DFT results

| Compound | Symmetry | Functional | F_vib(50 K) [meV atom⁻¹] | F_vib(100 K) [meV atom⁻¹] | F_vib(200 K) [meV atom⁻¹] | F_vib(298 K) [meV atom⁻¹] | F_vib(600 K) [meV atom⁻¹] | F_vib(1000 K) [meV atom⁻¹] |
|---|---|---|---|---|---|---|---|---|
| GeIrLa | I41md, no. 109 | r²SCAN | 21 | 15 | -12 | -51 | -213 | -488 |
| Ba2C4N4O4 | P-1, no. 2 | r²SCAN | 114 | 112 | 101 | 85 | 6 | -146 |
| HoInPt2 | P63/mmc, no. 194 | r²SCAN | 18 | 11 | -17 | -58 | -226 | -509 |
| AlGa3N4 | P-43m, no. 215 | r²SCAN | 83 | 83 | 77 | 65 | -3 | -147 |
| Co2NbSn | Fm-3m, no. 225 | r²SCAN | 32 | 29 | 12 | -15 | -143 | -371 |
| BiMg2O4 | Fd-3m | r²SCAN | 61 | 59 | 50 | 34 | -54 | -227 |
| AlPSZn | R3m, no. 160 | r²SCAN | 48 | 46 | 34 | 12 | -93 | -291 |
| Fe4P2Zr | P42/mnm, no. 136 | r²SCAN | 42 | 40 | 26 | 3 | -110 | -317 |
| Ca2NF | Fd-3m | r²SCAN | 48 | 46 | 35 | 15 | -87 | -281 |
| orthorhombic Mo3O12Y2 | Pbcn, no. 60 | r²SCAN | 68 | 64 | 51 | 29 | -73 | -263 |
| Ag2HgGeTeSe3 | Cm | r2SCAN+rVV10 | 19 | 9 | -23 | -67 | -245 | -541 |
| CsF7Rb2Si | P4/mbm, no. 127 | r²SCAN | 49 | 45 | 26 | -1 | -123 | -342 |